Computed values

α-cristobalite SiO2(101) surface with 4.9 single silanol groups/nm², reaction Y-O-H* + InMe3 → Y-O-InMe2* + CH4 (next cycle's ligand exchange; following O-H* + YCp3 → O-Y(C5H5)2* + CpH and then O-Y(C5H5)2* + H2O → O-Y(C5H5)(OH)* + CpH and then O-Y(C5H5)(OH)* + H2O → O-Y(OH)2* + CpH; the grafted Y is bonded to three O and one OH of the surface), 1.63 nm² surface cell
functional: HSE06-D3(BJ)//r2SCAN+rVV10
remark: not checked against measurements; a surface group had already gained or lost an atom, unlike in the equation; the reference surface relaxed to a lower form; the starting fragment isn't quite the equation's
energy of adsorption of the unreacted species (exothermic taken as negative): -1.21 eV
ΔE_rxn (separated reactants → separated products): -1.00 eV
reaction energy ΔE at the best site sampled, with reactants and products at infinite separation: -1.37 eV
relative energy of the adsorbed product state before desorption (separated reactants = 0): -1.12 eV
energy cost of releasing the product molecule from the surface into the gas phase: 0.12 eV

Si(111), with one Cl on each top Si atom, etch step F(g) → F (on the site's own Si), with none of the surface's bonds parted (the first reaction of F• near the Si-Si back bond of (*Si)3SiCl), 1.15 nm² cell
functional: RPBE//r2SCAN+rVV10
remark: not checked against measurements; the gas has taken charge in one state, which semilocal DFT tends to put too low
adsorption energy of the unreacted molecule (negative = exothermic): -0.54 eV

H-passivated Ge(111), reaction GeH3SiH3(g) + H* → SiH3* + GeH4(g) (exchange with a surface group; the two bonds swap partners) at a surface Ge atom, surface cell area 1.25 nm²
functional: ωB97M-V//r2SCAN+rVV10
remark: not checked against measurements
precursor-state adsorption energy before reaction (negative = bound): -0.28 eV
ΔE_rxn from the separated reactants to the separated products: -0.29 eV
energy change from separated reactants to products still adsorbed on the surface: -0.49 eV
E_des (product): 0.20 eV

fluorinated alpha-Al2O3(0001), 15.3 F/nm², ligand transfer F* + B(CH3)3 → CH3* + BF(CH3)2, which hands CH3 to a top Al atom (originally bonded to 3 O and 3 F), surface unit cell of 1.37 nm²
functional: RPBE//r2SCAN+rVV10
remark: not checked against measurements
adsorption energy of the unreacted molecule (negative = exothermic): 0.22 eV
ΔE_rxn (separated reactants → separated products, lowest-energy surface configuration found): 1.46 eV

β-Si3N4(0001) with mixed NH2 (6.0 per nm²) and NH (6.0 per nm²) termination, reaction N-H* + Sb(OEt)3 → N-Sb(OEt)2* + EtOH (first ligand exchange), surface cell area 1.50 nm²
functional: RPBE//r2SCAN+rVV10
remark: not checked against measurements
precursor-state adsorption energy before reaction (negative = bound): 0.44 eV
ΔE_rxn from the separated reactants to the separated products: 0.35 eV
energy change from separated reactants to products still adsorbed on the surface: 0.57 eV
E_des (product): -0.21 eV